Calculated properties

an N dangling bond (backed by two Si) with added H near the interface of SiO2 on Si3N4, 6.6 Å into the amorphous Si3N4 from interface 2 | HSE06 hybrid DFT (remark: one site in one model; the glass itself may hold the carrier; a lower structure may be missing; this method missed its lab check) | (+1/0) charge transition level above the VBM of amorphous Si<sub>3</sub>N<sub>4</sub>: 0.08 eV